| formula | space group | theory | result |
|---|---|---|---|
| AlPt5Si | P4/mmm | r2SCAN | DOS at the Fermi level (SOC included) 0.44 per eV per atom; cohesion energy calculated with SO coupling 5.56 eV atom⁻¹ |
| ZnHg3Cs2F12 | R-3m | r2SCAN | DOS at the Fermi level (SOC included) 0.27 per eV per atom |